r2SCAN gives TiBe3 (space group R-3m) a bulk elastic modulus of 129 GPa.
r2SCAN gives SrLaIr (space group P21/m) a bulk elastic modulus of 40 GPa.
r2SCAN gives TiMo8 (space group I4/mmm) a bulk elastic modulus of 252 GPa.
r2SCAN+rVV10 predicts that ordered La2AsSe0.5S0.5 (space group Imma) has a bulk elastic modulus of 76 GPa.
r2SCAN predicts that Sc4Rh12P (space group Im-3m) has a bulk elastic modulus of 204 GPa.
r2SCAN gives Y5Pd4Cu (space group P4/mmm) a bulk elastic modulus of 92 GPa.
r2SCAN predicts that Pd3Au2Al2 (space group C2/m) has a bulk elastic modulus of 145 GPa.
r2SCAN+rVV10 predicts that rhombohedral GeSb2Te4 has a bulk elastic modulus of 34 GPa.
r2SCAN+rVV10 predicts that Sr2SnSbAs (space group P21/m) has a bulk elastic modulus of 35 GPa.
r2SCAN gives Ca4YO(BO3)3 (space group Cm) a bulk elastic modulus of 109 GPa.
r2SCAN predicts that YBiO2S (space group P3m1) has a bulk elastic modulus of 114 GPa.
r2SCAN+U predicts that MnGeO3 (space group C2/c) has a bulk elastic modulus of 116 GPa.
r2SCAN gives ordered Ag2Te0.5Se2.5 (space group I4/m) a bulk elastic modulus of 68 GPa.
r2SCAN predicts that Cu2HgSiTe2S2 (space group C2) has a bulk elastic modulus of 64 GPa.
r2SCAN gives Hf2CuAg (space group P4mm) a bulk elastic modulus of 131 GPa.
r2SCAN gives ordered Cs0.5Na1.5U2MoO10 (space group P-1) a bulk elastic modulus of 41 GPa.